Task: estimate the transition-state theory on HSE06-D3(BJ)//r2SCAN+rVV10 (no better than guessing on published processes) result for the initial uptake of HfCl4 after the inhibitor butylphosphonic acid (100 Pa; a full layer wherever it stays) on amorphous MoO3 surface (4.1 OH nm⁻²) representing the native oxide on Mo relative to the amorphous SiO2 surface (4.1 OH nm⁻²) (precursor pressure of 10 Pa) (remark: r2SCAN+rVV10 missed its lab check on sticking probabilities; first steps on ideal surfaces, not a film's selectivity; one patch of a glass that a learned potential made; the slab has a lower form; this approach missed its lab check on selectivity; uptake on SiO2 may be too high; uptake on oxidised Mo is rough).
Answer: log₁₀ of the uptake selectivity ratio, oxidized Mo over SiO2, at 150 °C 0.0, log₁₀ of the uptake selectivity ratio, oxidized Mo over SiO2, at 250 °C 0.0 and log₁₀ of the uptake selectivity ratio, oxidized Mo over SiO2, at 350 °C 0.0